{"formula": "PtC8S4F12", "sg": "P21/c, no. 14", "xc": "r²SCAN+D4", "lattice energy [kJ/mol]": 117.5}
{"formula": "dimorphite (tetraarsenic trisulfide)", "xc": "r²SCAN+rVV10", "lattice energy [kJ/mol]": 105.6, "lattice energy without the dispersion term [kJ/mol]": 39.3}
{"formula": "C3O6N8", "sg": "P21212, no. 18", "xc": "r²SCAN+D4", "lattice energy [kJ/mol]": 111.9}
{"formula": "C6H10S", "sg": "C2/c", "xc": "r²SCAN+D4", "lattice energy [kJ/mol]": 64.0}